Zr4RuN4 (space group I4/m)
functional: DFT (PBEsol)
E<sub>f</sub>: -1.49 eV per atom

Fe3Mn2 (space group I4/mmm)
functional: WC
remark: doubtful: it includes the strain energy of another functional's geometry
E<sub>f</sub>: 0.05 eV per atom

AlSb (space group P63/mmc)
functional: HSE06 hybrid DFT
remark: doubtful: it includes the strain energy of another functional's geometry
E<sub>f</sub>: -0.02 eV per atom
observed: AlSb (F-43m): formation enthalpy -12.034 kcal/mol (298 K)

Ni<sub>2</sub>Cu<sub>7</sub> (space group Immm)
functional: HSE06 hybrid DFT
remark: doubtful: it includes the strain energy of another functional's geometry
E<sub>f</sub>: 0.08 eV per atom

Ag5Sn (space group Amm2)
functional: PET-MAD-S 1.6 (machine-learned potential)
E<sub>f</sub>: 0.05 eV per atom

Ga<sub>2</sub>AlPSe<sub>3</sub> (space group Cm)
functional: PET-MAD-S 1.6 (machine-learned potential)
E<sub>f</sub>: -0.74 eV per atom

Ru<sub>3</sub>MoN<sub>2</sub> (space group P3m1)
functional: r2SCAN+rVV10
E<sub>f</sub>: 0.30 eV per atom

Zr<sub>2</sub>CoSb (space group P2<sub>1</sub>/m)
functional: DFT-LDA
remark: doubtful: it includes the strain energy of another functional's geometry
E<sub>f</sub>: -0.61 eV per atom

Ni5CuIn9 (space group P31m)
functional: r2SCAN meta-GGA
E<sub>f</sub>: -0.19 eV per atom

YGaCO (space group P63mc)
functional: DFT (PBEsol)
E<sub>f</sub>: -1.41 eV per atom

K<sub>3</sub>CrO<sub>4</sub> (space group I-42m)
functional: r2SCAN meta-GGA
E<sub>f</sub>: -1.96 eV per atom

HfZrIrCo (space group F-43m)
functional: r2SCAN meta-GGA
remark: not the ground state
E<sub>f</sub>: -0.70 eV per atom